DFT results

HSE06 run on alpha-PbO2-type manganous fluoride, neutral H_i center, 24-atom cell, F-rich finished: formation enthalpy = 2.46 eV
PBEsol run on LaRu2GeN (Cmcm) finished: DOS within ~0.2 eV of EF = 0.468 states/eV per atom, G_Hill = 71.00 GPa, Young's modulus (Voigt–Reuss–Hill average) = 188.0 GPa, Poisson's ratio (Voigt–Reuss–Hill average) = 0.324, isotropic aggregate VP = 5.532 km s⁻¹, isotropic aggregate VS = 2.822 km s⁻¹